| crystal | space group | case | theory | remark | result |
|---|---|---|---|---|---|
| α-cristobalite SiO2(101) with 4.9 Si-CH3 per nm² | - | etch step (*O)3Si(CH3) + H2O(g) → (*O)3Si(OH) + CH4(g) (H2O replacing CH3), A_cell = 1.63 nm² | RPBE//r²SCAN+rVV10 | r2SCAN+rVV10 missed its lab check on barriers | ΔE‡ relative to the adsorbed reactants 2.31 eV; transition-state energy relative to the separated reactants 2.42 eV; reverse activation barrier with respect to the adsorbed final state 3.52 eV; overall activation energy (maximum energy rise from any state to any later state, desorption included) 2.42 eV |
| ZnInGaO4 | R3m | Sc on Zn's site | DFT-HSE06 | a further charge may be stable; this method missed its lab check | highest stable charge q 1 e; lowest stable charge state 0.00 e |